Calculated properties

Compound; Symmetry; System; expt.; Method; Remark; Formation energy from the elements [eV atom⁻¹]
SnSi3O8; No. 5; -; -; PBEsol; -; -2.50
4H-ZnS; P63mc; started as P63mc (form 1); ZnS (β, F-43m): formation enthalpy = -203 kJ/mol; LDA; -; -0.87
YScO3; No. 25; -; -; MACE-MPA-0 (machine-learned potential); -; -3.39
AgCuIn; No. 107; -; -; PET-OMAD-S (machine-learned potential); -; 0.04
CdHgSeTe; No. 160; -; -; PBEsol+D3(BJ); doubtful: it includes the strain energy of another functional's geometry; -0.24
VNbO4; No. 65; -; -; PBEsol; -; -2.54
TiTa; No. 65; -; -; SCAN; doubtful: it includes the strain energy of another functional's geometry; 0.05
SnPt2S3Se3; No. 156; -; -; r2SCAN+D3(BJ); -; -0.44
TaZrCN; R3m; -; -; rVV10; doubtful: it includes the strain energy of another functional's geometry; -1.09
Au2In6Sn; P-3m1; P3m1 order with 17% unlike pairs; -; r2SCAN; -; -0.20
AuAlMn3O8; Cm; -; -; PBEsol; -; -1.63
In2PN; No. 160; -; -; SevenNet-l3i5 (machine-learned potential); -; 0.06
CuBiO2; No. 166; -; -; PBE; -; -0.52
Al2AsSb; Cm; -; -; PET-OMat-S (machine-learned potential); -; -0.28
tetragonal double perovskite Sr2CdWO6; No. 87; -; -; PBEsol; -; -2.44
Nb4AlN3; No. 194; -; -; PBEsol; -; -1.02